DFT results

* trigonal NbMo3Se4Te4 (space group #156), iodine dopant on a tellurium site (I_{Te}) (site 2 of 4), 25% I: rVV10 (remark: doubtful: the average over energy may be far from the value at the Fermi level itself, and can even change the other way) DOS within ~0.4 eV of EF 0.255 states/eV per atom
* HfZrGe2As2 (space group P4mm), neutral Hf vacancy, 24-atom cell: HSE DOS within ~0.4 eV of EF 0.383 states/eV per atom
* cubic LiMn3Pt4Sn4 (space group #215): HSE12s DOS within ~0.4 eV of EF 0.414 states/eV per atom, spin polarisation near the Fermi level -11.23 %, largest local spin magnetic moment μ_spin 4.584 Bohr magnetons, ΔE_mix vs. F-43m LiPtSn and F-43m MnPtSn 6.464 meV/atom
* tetragonal NbMoNi2Al4 (space group #115): r2SCAN+rVV10 DOS within ~0.4 eV of EF 0.814 states/eV per atom
* tetragonal Fe5Ir4 (space group #139): vdW-DF (remark: not the ground state) DOS within ~0.4 eV of EF 1.236 states/eV per atom, spin polarisation near the Fermi level -6.29 %, largest local spin magnetic moment μ_spin 2.561 Bohr magnetons
* tetragonal Li3MgAl4 (space group #115), cadmium dopant on a lithium site (Cd_{Li}) (14-fold site), 1 in 12: rev-vdW-DF2 DOS within ~0.4 eV of EF 0.314 states/eV per atom
* tetragonal ZrPd14Bi (space group #123), neutral palladium vacancy defect (Vac_{Pd}) (site 4 of 5), 32-atom cell: r²SCAN DOS within ~0.4 eV of EF 0.924 states/eV per atom
* ZrCoZn4 (space group Pmma): HSE DOS within ~0.4 eV of EF 0.338 states/eV per atom
* hexagonal Zr6IrSn2 (space group #189): HSE DOS within ~0.4 eV of EF 0.722 states/eV per atom
* orthorhombic RuSb (space group #62), (010) surface plane, 9.5 Å film: rev-vdW-DF2 DOS within ~0.4 eV of EF 1.016 states/eV per atom
* tetragonal V3W5 (space group #123), neutral tungsten vacancy defect (Va_{W}) (next to 5 V and 9 W), 32-atom cell: HSE DOS within ~0.4 eV of EF 0.576 states/eV per atom
* triclinic ordered Sr0.7Ca0.3 (space group #2), yttrium dopant on a strontium site (Y_{Sr}) (site 2 of 4), 1 in 21: r²SCAN DOS within ~0.4 eV of EF 1.226 states/eV per atom
* MnIrCoAl (space group F-43m), neutral Al vacancy, 32-atom cell: LDA DOS within ~0.4 eV of EF 0.811 states/eV per atom, spin polarisation near the Fermi level 66.67 %, total spin magnetic moment of the cell 29.44 Bohr magnetons, largest local spin magnetic moment μ_spin 2.824 Bohr magnetons
* tetragonal ordered MgIn4.5Ga0.5 (space group #123), zinc dopant on a magnesium site (Zn_{Mg}), 1 in 4: v2-sregTM DOS within ~0.4 eV of EF 0.417 states/eV per atom
* cubic Nb3Te (space group #223), arsenic dopant on a niobium site (As_{Nb}), 2.08% As: GGA-PBEsol DOS within ~0.4 eV of EF 0.546 states/eV per atom
* tetragonal SrIr2SnSb (space group #129), arsenic dopant on a tin site (As_{Sn}), 25% As: rSCAN DOS within ~0.4 eV of EF 0.532 states/eV per atom